| crystal | space group | system | measured | method | remark | result |
|---|---|---|---|---|---|---|
| ZnNi3Cr2 | #123 | - | - | MACE-MPA-0 (machine-learned potential) | - | modulus of rigidity (Hill average) 88.38 GPa; Hill Young's modulus EH 225.2 GPa; single-crystal elastic constant C11 273.9 GPa; single-crystal elastic constant C12 63.34 GPa; single-crystal elastic constant C13 132.8 GPa; single-crystal elastic constant C33 316.0 GPa |
| rocksalt cadmium sulfide | - | - | CdS (hexagonal): band gap 2.5 eV (direct, bulk) | AM05 | - | calculated Eg 0.2 eV |
| MnBaO2S | #123 | - | - | PBEsol | - | mean density of states in a window of roughly ±0.2 eV centred on EF 0.557 states/eV per atom; spin polarisation of the electronic states near the Fermi level 53.78 %; highest spin magnetic moment among all atomic sites 2.984 μB |
| h-boron nitride | - | ε_biax = +3% in the (0001) plane | - | r2SCAN | doubtful | harmonic mean of the directional hole effective masses 1.028 m0 |
| NbTaC2 | #187 | - | - | PBE | - | mean atomic volume 13 A^3/atom |
| Nb6PtPd | P4/mmm | -0.5% biaxial strain in the (110) plane | - | PBE | - | mean density of states in a window of roughly ±0.2 eV centred on EF 1.040 states/eV per atom; ΔE vs. the undeformed cell 0.992 meV atom⁻¹; direction-averaged in-plane stress σip (positive for tension) -1.376 GPa |
| Co2PtNi | Cmmm | -1.5% uniaxial strain along [001] | - | PET-OMat-S (machine-learned potential) | - | ΔE vs. the undeformed cell 2.710 meV atom⁻¹; uniaxial stress (tension positive) -4.918 GPa |
| ScYGe | #139 | - | - | PBE | without LO-TO splitting | highest optical phonon frequency at Γ 243 1/cm |